crystal  symmetry  case  expt.  theory  remark  result
B-ditantalum pentoxide  -  (110) surface, 9.1 Å film  bulk Ta2O5 (phase not stated): band gap 4.0 eV (approximate)  rMGGAC  -  theoretical energy band gap 3.61 eV
CuNaRbAs  No. 40  -  -  PBEsol  -  average volume per atom 26.0 Å³/atom
Zn3Zr  No. 194  neutral vacancy on the Zn sublattice (V_Zn), 24-atom cell, Zn-rich  -  PET-MAD-S 1.6 (machine-learned potential)  -  formation energy E_f 1.49 eV
Fe2USi2  No. 139  substitutional Mn impurity at the Fe site (Mn_Fe), 1 in 10  -  r2SCAN  doubtful: it includes the strain energy of another functional's geometry  substitutional energy 0.17 eV
Cu5PtCo2  No. 65  substitutional Ru impurity at the Co site (Ru_Co) (next to 2 Co and 10 Cu), 1 in 8  -  HSEsol  doubtful  M_tot per cell 17.4 μB
V3Zn2O8  No. 12  -  -  r2SCAN+D3(BJ)-ATM  -  maximum site-projected spin moment 0.860 μB
CuFrAs  No. 12  (010) surface, 8.3 Å film  -  r2SCAN+D3(BJ)-ATM+SOC  doubtful: it includes the strain energy of another functional's geometry  γ_surf 0.74 J m⁻²
Bi3Pt2Te  No. 147  substitutional P impurity at the Te site (P_Te), 1 in 6  -  AM05  doubtful  DOS within ~0.4 eV of EF 0.498 states/eV per atom